{"compound": "MgAl2Si2", "space_group": "P-3m1", "method": "r2SCAN", "F_vib(50 K) [meV per atom]": 45, "F_vib(100 K) [meV per atom]": 43, "F_vib(200 K) [meV per atom]": 31, "F_vib(298 K) [meV per atom]": 9, "F_vib(600 K) [meV per atom]": -98, "F_vib(1000 K) [meV per atom]": -297}
{"compound": "YO2", "space_group": "P-1", "method": "r2SCAN", "F_vib(50 K) [meV per atom]": 61, "F_vib(100 K) [meV per atom]": 59, "F_vib(200 K) [meV per atom]": 49, "F_vib(298 K) [meV per atom]": 32, "F_vib(600 K) [meV per atom]": -61, "F_vib(1000 K) [meV per atom]": -239}
{"compound": "BaCaS2", "space_group": "R-3m", "method": "r²SCAN+rVV10", "F_vib(50 K) [meV per atom]": 30, "F_vib(100 K) [meV per atom]": 26, "F_vib(200 K) [meV per atom]": 8, "F_vib(298 K) [meV per atom]": -22, "F_vib(600 K) [meV per atom]": -156, "F_vib(1000 K) [meV per atom]": -394}
{"compound": "Ru2CrGe", "space_group": "Fm-3m", "method": "r2SCAN", "F_vib(50 K) [meV per atom]": 39, "F_vib(100 K) [meV per atom]": 37, "F_vib(200 K) [meV per atom]": 24, "F_vib(298 K) [meV per atom]": 1, "F_vib(600 K) [meV per atom]": -112, "F_vib(1000 K) [meV per atom]": -321}
{"compound": "MgCr2Te4", "space_group": "Fd-3m", "method": "r²SCAN+rVV10", "F_vib(50 K) [meV per atom]": 28, "F_vib(100 K) [meV per atom]": 23, "F_vib(200 K) [meV per atom]": 2, "F_vib(298 K) [meV per atom]": -31, "F_vib(600 K) [meV per atom]": -174, "F_vib(1000 K) [meV per atom]": -423}
{"compound": "CuScS2", "space_group": "Pnma", "method": "r2SCAN", "F_vib(50 K) [meV per atom]": 38, "F_vib(100 K) [meV per atom]": 35, "F_vib(200 K) [meV per atom]": 19, "F_vib(298 K) [meV per atom]": -7, "F_vib(600 K) [meV per atom]": -128, "F_vib(1000 K) [meV per atom]": -348}
{"compound": "NaBa4Sb3O12", "space_group": "Im-3m", "method": "r2SCAN", "F_vib(50 K) [meV per atom]": 55, "F_vib(100 K) [meV per atom]": 53, "F_vib(200 K) [meV per atom]": 41, "F_vib(298 K) [meV per atom]": 20, "F_vib(600 K) [meV per atom]": -83, "F_vib(1000 K) [meV per atom]": -275}
{"compound": "RbCaH3", "space_group": "Pm-3m", "method": "r2SCAN", "F_vib(50 K) [meV per atom]": 88, "F_vib(100 K) [meV per atom]": 85, "F_vib(200 K) [meV per atom]": 73, "F_vib(298 K) [meV per atom]": 54, "F_vib(600 K) [meV per atom]": -36, "F_vib(1000 K) [meV per atom]": -206}
{"compound": "Zn3Sb2 (trizinc diantimonide)", "space_group": "C2/m", "method": "r²SCAN+rVV10", "F_vib(50 K) [meV per atom]": 21, "F_vib(100 K) [meV per atom]": 14, "F_vib(200 K) [meV per atom]": -15, "F_vib(298 K) [meV per atom]": -54, "F_vib(600 K) [meV per atom]": -220, "F_vib(1000 K) [meV per atom]": -500}
{"compound": "LaAu3Sc4O12", "space_group": "Im-3", "method": "r2SCAN", "F_vib(50 K) [meV per atom]": 64, "F_vib(100 K) [meV per atom]": 63, "F_vib(200 K) [meV per atom]": 54, "F_vib(298 K) [meV per atom]": 38, "F_vib(600 K) [meV per atom]": -49, "F_vib(1000 K) [meV per atom]": -219}
{"compound": "Ho(SeO3)F", "space_group": "P21/c", "method": "r2SCAN", "F_vib(50 K) [meV per atom]": 62, "F_vib(100 K) [meV per atom]": 60, "F_vib(200 K) [meV per atom]": 48, "F_vib(298 K) [meV per atom]": 29, "F_vib(600 K) [meV per atom]": -67, "F_vib(1000 K) [meV per atom]": -250}
{"compound": "SrMo2O4(AsO4)2", "space_group": "P21/c", "method": "r2SCAN", "F_vib(50 K) [meV per atom]": 75, "F_vib(100 K) [meV per atom]": 73, "F_vib(200 K) [meV per atom]": 63, "F_vib(298 K) [meV per atom]": 46, "F_vib(600 K) [meV per atom]": -40, "F_vib(1000 K) [meV per atom]": -208}
{"compound": "K2LiCoH6", "space_group": "P-3m1", "method": "r2SCAN", "F_vib(50 K) [meV per atom]": 136, "F_vib(100 K) [meV per atom]": 135, "F_vib(200 K) [meV per atom]": 126, "F_vib(298 K) [meV per atom]": 113, "F_vib(600 K) [meV per atom]": 49, "F_vib(1000 K) [meV per atom]": -80}
{"compound": "LiAlAs2O7", "space_group": "C2", "method": "r2SCAN", "F_vib(50 K) [meV per atom]": 82, "F_vib(100 K) [meV per atom]": 81, "F_vib(200 K) [meV per atom]": 74, "F_vib(298 K) [meV per atom]": 61, "F_vib(600 K) [meV per atom]": -13, "F_vib(1000 K) [meV per atom]": -164}
{"compound": "Sr2Cu2ZrSe5", "space_group": "C2/m", "method": "r2SCAN", "F_vib(50 K) [meV per atom]": 23, "F_vib(100 K) [meV per atom]": 17, "F_vib(200 K) [meV per atom]": -8, "F_vib(298 K) [meV per atom]": -45, "F_vib(600 K) [meV per atom]": -201, "F_vib(1000 K) [meV per atom]": -467}
{"compound": "Cd2SnGeAs4", "space_group": "I-4", "method": "r²SCAN+rVV10", "F_vib(50 K) [meV per atom]": 27, "F_vib(100 K) [meV per atom]": 21, "F_vib(200 K) [meV per atom]": -2, "F_vib(298 K) [meV per atom]": -37, "F_vib(600 K) [meV per atom]": -185, "F_vib(1000 K) [meV per atom]": -442}